First-principles data

## rhombohedral In<sub>4</sub>Sr<sub>3</sub>O<sub>9</sub> (No. 155)
DFT-PBEsol results
mean electronic relative permittivity: 4.501
long-wavelength refractive index (mean over directions): 2.122
birefringence (extraordinary less ordinary index): 0.043

## monoclinic ZrTl<sub>2</sub>Cl<sub>4</sub>IBr (No. 8), +4.5% biaxial strain in the (001) plane, other dimensions held
DFT (r2SCAN) results
mean electronic relative permittivity: 3.628
long-wavelength refractive index (mean over directions): 1.905

## tetragonal Ga<sub>4</sub>V<sub>2</sub>Ag (No. 139)
PET-OMAD-S (machine-learned potential) results
remark: doubtful: the cell is unstable against strain in DFT
shear modulus (Hill average): 33.08 GPa
Young's modulus (Hill average): 90.84 GPa
elastic constant C11: 140.0 GPa
elastic constant C12: 130.7 GPa
elastic constant C13: 81.94 GPa
elastic constant C33: 203.1 GPa

## hexagonal AlZr<sub>4</sub>B<sub>7</sub> (No. 187)
PET-OMAD-S (machine-learned potential) results
volume: 11 Å³ per atom

## orthorhombic WTiSi<sub>2</sub>O<sub>8</sub> (No. 44)
MACE-MPA-0 (machine-learned potential) results
bulk modulus: 232 GPa

## Sn3S5Te (P3m1)
r2SCAN+rVV10 results
density of states within about 0.2 eV of the Fermi level: 0.149 states/eV per atom

## ordered Ba₀.₅Sr₀.₅Ca₂P₂ (C2/m, no. 12)
hybrid DFT (HSE06) results
density: 2.838 g/cm³
mean distance to the nearest neighbour: 2.941 Å
lattice constant a: 17.40 Å
lattice constant b: 4.735 Å
lattice constant c: 8.196 Å
β of the conventional cell: 118.1 °

## tetragonal NaRbTe (No. 129)
DFT-PBEsol results
calculated smallest direct gap: 1.946 eV

## monoclinic SnHgCu<sub>2</sub>TeSe<sub>3</sub> (No. 8)
DFT (r2SCAN) results
volume: 26 Å³ per atom

## omega-phase titanium
DFT (r2SCAN) results
remark: doubtful: the average over energy may be far from the value at the Fermi level itself, and can even change the other way
density of states within about 0.2 eV of the Fermi level: 0.839 states/eV per atom

## Cu₂Al₂SeSTe₂ (C2, #5), uniaxial strain ε = -1.5% along [010]
DFT (r2SCAN) results
remark: doubtful
static dielectric constant: 10

## cubic ZrAg<sub>3</sub>NaSe<sub>4</sub> (No. 215), +2% biaxial strain in the (111) plane
M08-HX results
calculated smallest direct gap: 4.887 eV